Pd4In3 [I4/mmm] | MACE-MPA-0 (machine-learned potential) | formation energy from the elements -0.41 eV per atom
SnGe5Te6 [P2/m] | r2SCAN meta-GGA | formation energy from the elements -0.03 eV per atom
BaVF6 [R-3m] | revTPSS (remark: doubtful: it includes the strain energy of another functional's geometry) | formation energy from the elements -3.25 eV per atom
CsSnBiBr6 [P312] | vdW-DF-cx | formation energy from the elements -1.30 eV per atom